According to r2SCAN+rVV10, CoCp(CO)2 adsorbed on bare wurtzite ZnO(10-10) (coverage 0.75 per nm², intact) has an E_def,surf of 1.67 eV, a distortion energy of the adsorbate, E_dist,ads of 1.49 eV, an interaction energy between the deformed adsorbate and the deformed surface of -5.20 eV and a non-local van der Waals contribution to the adsorption energy of -0.55 eV.